Simulation summary

Crystal & Functional & Remark & Result \\
\hline
GaSb(100) (F-43m)/LaCuOS(001) (P4/nmm) interface & r2SCAN+rVV10 & - & ideal work of separation (W_sep) 1.08 J/m2; shortest interatomic distance across the interface 2.25 angstrom; interfacial dipole -0.621 eV \\
Mg2GeO4(110) (Fd-3m)/ZnFe2O4(110) (Fd-3m) interface & r2SCAN+rVV10 & - & ideal work of separation (W_sep) 3.78 J/m2; shortest interatomic distance across the interface 1.77 angstrom; interfacial dipole 0.0590 eV \\
F-43m LiZnP(110) on Fm-3m ThO2(110) & r2SCAN+rVV10 & - & ideal work of separation (W_sep) 1.59 J/m2; shortest interatomic distance across the interface 1.93 angstrom; interfacial dipole 2.08 eV \\
Pm-3m SrMg(111) on P-62m TaN(10-10), fit 2 & r2SCAN+rVV10 & - & ideal work of separation (W_sep) 3.16 J/m2; shortest interatomic distance across the interface 2.05 angstrom; ΔΦ (film relative to the substrate) -0.811 eV \\
La2SiO5(10-1) (P2_1/c)/Sr3GeO(100) (Pnma) interface & r2SCAN+rVV10 & - & ideal work of separation (W_sep) 0.898 J/m2; shortest interatomic distance across the interface 2.46 angstrom; interfacial dipole 0.152 eV \\
Na(110) (Im-3m)/W(110) (Im-3m) interface, lattice match 2 & r2SCAN+rVV10 & - & ideal work of separation (W_sep) 1.43 J/m2; shortest interatomic distance across the interface 2.99 angstrom; ΔΦ (film relative to the substrate) -2.08 eV \\
NaRhO2(0001) (R-3m)/GaAs(110) (F-43m) interface & r2SCAN+rVV10 & - & ideal work of separation (W_sep) 0.553 J/m2; shortest interatomic distance across the interface 2.84 angstrom; interfacial dipole -2.12 eV \\
P21/m TiS3(001) on P4mm BaTiO3(110) & r2SCAN+rVV10 & - & ideal work of separation (W_sep) 0.329 J/m2; shortest interatomic distance across the interface 2.84 angstrom; interfacial dipole -0.0178 eV \\
Pd(100) (Fm-3m)/ZrW2(111) (Fd-3m) interface, lattice match 4 & r2SCAN+rVV10 & - & ideal work of separation (W_sep) 5.67 J/m2; shortest interatomic distance across the interface 2.46 angstrom; ΔΦ (film relative to the substrate) 0.132 eV \\
HfRu(110) (Pm-3m)/RbO(011) (Immm) interface & r2SCAN+rVV10 & this method failed a lab check: work of separation & ideal work of separation (W_sep) 0.804 J/m2 \\
Pt(111)–KCl(110) (rock salt structure) interface & r2SCAN+rVV10 & this method failed a lab check: a work of adhesion's change between two substrates & separation work 0.570 J/m2; interfacial work of adhesion (bounded above by 2γ of the metal) 0.572 J/m2; contact angle 137 ° \\
InGa3N4(010) (Cm) [wurtzite (11-20)]/SrTiN2(001) (P4/nmm) interface & r2SCAN+rVV10 & - & ideal work of separation (W_sep) 2.14 J/m2; shortest interatomic distance across the interface 2.20 angstrom; interfacial dipole 3.57 eV \\
Cu(111)–TaC(110) (rock salt structure) interface & r2SCAN+rVV10 & - & separation work 3.66 J/m2; interfacial work of adhesion (bounded above by 2γ of the metal) 3.66 J/m2; contact angle 13.1 °; interface distance d_int 2.01 angstrom \\
CuAlS2(101) (I-42d)/HfO2(011) (Pbca) interface & r2SCAN+rVV10 & - & ideal work of separation (W_sep) 1.96 J/m2; shortest interatomic distance across the interface 1.86 angstrom; interfacial dipole 2.00 eV \\
P4/nmm NdOCl(001) on Fm-3m BaO(100) & r2SCAN+rVV10 & - & ideal work of separation (W_sep) 0.331 J/m2; shortest interatomic distance across the interface 3.35 angstrom; interfacial dipole 0.253 eV \\
I4/m Ti4O5(100) on P63/mmc Ru(10-10), fit 3 & r2SCAN+rVV10 & - & ideal work of separation (W_sep) 3.83 J/m2; shortest interatomic distance across the interface 2.07 angstrom; ΔΦ (film relative to the substrate) -2.09 eV \\
Cu2SnTe3(010) (Imm2)/TiN(100) (Fm-3m) interface & r2SCAN+rVV10 & - & ideal work of separation (W_sep) 0.621 J/m2; shortest interatomic distance across the interface 2.00 angstrom; ΔΦ (film relative to the substrate) 1.85 eV \\
P21/m TiS3(101) on Pna21 CdP2(100) & r2SCAN+rVV10 & - & ideal work of separation (W_sep) 0.409 J/m2; shortest interatomic distance across the interface 2.65 angstrom; interfacial dipole 0.241 eV \\
C2/c MgGeO3(110) on R-3m TlSbTe2(0001) & r2SCAN+rVV10 & - & ideal work of separation (W_sep) 0.257 J/m2; shortest interatomic distance across the interface 2.82 angstrom; interfacial dipole 0.0880 eV \\
Co2Al9(101) (P2_1/c)/Ti(0001) (P6_3/mmc) interface, lattice match 2 & r2SCAN+rVV10 & - & ideal work of separation (W_sep) 3.92 J/m2; shortest interatomic distance across the interface 2.08 angstrom; ΔΦ (film relative to the substrate) -0.413 eV \\
PdCu3(111) (Pm-3m)/BeO(10-10) (P6_3mc) interface & r2SCAN+rVV10 & this method failed a lab check: work of separation & ideal work of separation (W_sep) 1.20 J/m2 \\
BaTiO3(100) (Amm2)/PbTiO3(100) (P4mm) interface & r2SCAN+rVV10 & - & ideal work of separation (W_sep) 2.63 J/m2; shortest interatomic distance across the interface 1.99 angstrom; interfacial dipole -3.19 eV \\
KNdS2(10-14) (R-3m)/MoTe2(0001) (P6_3/mmc) interface & r2SCAN+rVV10 & - & ideal work of separation (W_sep) 0.334 J/m2; shortest interatomic distance across the interface 3.65 angstrom; interfacial dipole -0.183 eV \\
C2/m NbTe2(20-1) on Fm-3m TaN(100) & r2SCAN+rVV10 & - & ideal work of separation (W_sep) 1.46 J/m2; shortest interatomic distance across the interface 2.82 angstrom; ΔΦ (film relative to the substrate) 1.97 eV \\